First-principles data

detailed balance with unit sticking on optB88-vdW//rev-vdW-DF2 predicts that SiH3OCH3 adsorbed on Si-terminated HfSi(210) (axes b < c < a) (remark: the same calculation in rev-vdW-DF2 missed its lab check on binding energies) has a log10 of the desorption rate constant in s⁻¹ at 200 °C of 0.7, a log10 of the desorption rate constant in s⁻¹ at 300 °C of 3.6 and a log10 of the desorption rate constant in s⁻¹ at 400 °C of 5.6. detailed balance with unit sticking on optB88-vdW//rev-vdW-DF2 predicts that AlH2(Me-amd) adsorbed on Al-terminated RuAl(100) (Me-amd: N,N'-dimethylacetamidinate) (remark: the same calculation in rev-vdW-DF2 missed its lab check on binding energies) has a log10 of the desorption rate constant in s⁻¹ at 300 °C of -1.4 and a log10 of the desorption rate constant in s⁻¹ at 400 °C of 1.7. detailed balance with unit sticking on RPBE//rev-vdW-DF2 predicts that CH<sub>3</sub> surface species on a NiAl(100) slab with aluminum termination (remark: the same calculation in rev-vdW-DF2 missed its lab check on binding energies) has a log10 of the desorption rate constant in s⁻¹ at 200 °C of -7.9, a log10 of the desorption rate constant in s⁻¹ at 300 °C of -3.9 and a log10 of the desorption rate constant in s⁻¹ at 400 °C of -1.0. detailed balance with unit sticking on r2SCAN+rVV10//rev-vdW-DF2 predicts that cod adsorbed on Al/Cu-terminated η2-CuAl(001) (axes b < c < a) (cod: 1,5-cyclooctadiene) (remark: the same calculation in rev-vdW-DF2 missed its lab check on binding energies) has a log10 of the desorption rate constant in s⁻¹ at 200 °C of 3.8, a log10 of the desorption rate constant in s⁻¹ at 300 °C of 6.3 and a log10 of the desorption rate constant in s⁻¹ at 400 °C of 8.0. detailed balance with unit sticking on optB88-vdW//rev-vdW-DF2 gives CH<sub>3</sub>F surface species on a Ni<sub>2</sub>Al<sub>3</sub>(10-11) slab with aluminum termination (remark: the same calculation in rev-vdW-DF2 missed its lab check on binding energies) a log10 of the desorption rate constant in s⁻¹ at 200 °C of 11.0, a log10 of the desorption rate constant in s⁻¹ at 300 °C of 11.5 and a log10 of the desorption rate constant in s⁻¹ at 400 °C of 11.8. detailed balance with unit sticking on optB88-vdW//rev-vdW-DF2 gives Al(CH3)Cl2 adsorbed on Rh(100) (remark: the same calculation in rev-vdW-DF2 missed its lab check on binding energies; some starts fell apart, so it may be short-lived) a log10 of the desorption rate constant in s⁻¹ at 200 °C of -6.9, a log10 of the desorption rate constant in s⁻¹ at 300 °C of -2.8 and a log10 of the desorption rate constant in s⁻¹ at 400 °C of 0.1. detailed balance with unit sticking on r2SCAN+rVV10//rev-vdW-DF2 predicts that a CH<sub>3</sub>NC(CH<sub>3</sub>)NCH<sub>2</sub> surface species on NiSi(010) with Ni and Si in the outermost layer (axis lengths b < a < c) (remark: the same calculation in rev-vdW-DF2 missed its lab check on binding energies) has a log10 of the desorption rate constant in s⁻¹ at 200 °C of -25.7, a log10 of the desorption rate constant in s⁻¹ at 300 °C of -17.7 and a log10 of the desorption rate constant in s⁻¹ at 400 °C of -12.2. detailed balance with unit sticking on rev-vdW-DF2 predicts that Al(C<sub>2</sub>H<sub>5</sub>)<sub>2</sub>I on θ-CuAl<sub>2</sub>(101), Al/Cu termination (remark: this method missed its lab check on binding energies; a bond is so stretched that an adsorbate may be little more than its pieces) has a log10 of the desorption rate constant in s⁻¹ at 200 °C of -0.4, a log10 of the desorption rate constant in s⁻¹ at 300 °C of 2.6 and a log10 of the desorption rate constant in s⁻¹ at 400 °C of 4.6.